DFT results

adsorbate-free NiO(100), reaction Ni* + Htfac(g) → Ni(tfac)* + H* (on O) (tfac = trifluoroacetylacetonate) at a top Ni atom (originally bonded to 5 O), 1.38 nm² supercell | RPBE//r2SCAN+rVV10 (remark: not checked against measurements) | reaction energy of ligand uptake 0.70 eV
CuCl(110) facet, reaction Cu(PMe3)* + PMe3(g) → Cu(PMe3)2* at a top Cu atom (originally bonded to 3 Cl), 1.60 nm² supercell | ωB97M-V//r2SCAN+rVV10 (remark: not checked against measurements; a state may be metastable; the whole slab distorted, so it may not be the real surface) | reaction energy of ligand uptake -1.10 eV
hexacoordinate site on the (100) face of ScF3, reaction Sc(OCH3)2* + F* + Si(CH3)3(OCH3)(g) → Sc(OCH3)3* + SiF(CH3)3(g) at a top Sc atom (originally bonded to 6 F), 1.62 nm² supercell | HSE06-D3(BJ)//r2SCAN+rVV10 (remark: not checked against measurements) | reaction energy of ligand uptake 0.01 eV
NiF2(110) facet, reaction Ni(NMe2)* + F* + HNMe2(g) → Ni(NMe2)2* + HF(g) at a top Ni atom (originally bonded to 5 F), 1.20 nm² supercell | HSE06-D3(BJ)//r2SCAN+rVV10 (remark: not checked against measurements) | reaction energy of ligand uptake 1.42 eV
SrF2(111) facet, reaction Sr* + F* + Ga(NMe2)3(g) → Sr(NMe2)* + GaF(NMe2)2(g) at a top Sr atom (originally bonded to 7 F), 1.29 nm² supercell | HSE06-D3(BJ)//r2SCAN+rVV10 (remark: not checked against measurements) | reaction energy of ligand uptake 1.41 eV
GaF3(01-12) + 1 GaF3 unit, reaction Ga(NH3)* + NH3(g) → Ga(NH3)2* at the added Ga atom (originally bonded to 6 F), 2.01 nm² supercell | rev-vdW-DF2//r2SCAN+rVV10 (remark: not checked against measurements; a state may be metastable) | reaction energy of ligand uptake -1.57 eV
β-ZrF4(100) bearing one additional ZrF4 unit, reaction Zr* + F* + SiH4(g) → ZrH* + SiH3F(g) at the added Zr atom (originally bonded to 6 F), 1.54 nm² supercell | r2SCAN+rVV10 (remark: not checked against measurements) | reaction energy of ligand uptake 1.15 eV
fluorinated m-HfO2(-111) with 18.3 F/nm², reaction Hf(HCOO)3* + F* + HCOOH(g) → Hf(HCOO)4* + HF(g) at a top Hf atom (originally bonded to 6 F; already out on the surface, 6.3 Å from its lattice site), after surface restructuring, in a cell of 1.31 nm² | HSE06-D3(BJ)//r2SCAN+rVV10 (remark: not checked against measurements; includes a rearrangement of the surface; the last uptake includes an O atom's return to its site; the surface has many rebuilt forms, and lower ones may exist; the surface is metastable, as it has a lower form) | reaction energy of ligand uptake -0.38 eV